[Cr(H2O)6]2+ in water, spin quintet, in an octahedral ligand field
functional: ωB97M-V/SMD//B3LYP-D4 with no outer waters
smallest Cr–O(water) Wiberg bond index (WBI): 0.11
largest Wiberg index between chromium and any aqua ligand: 0.25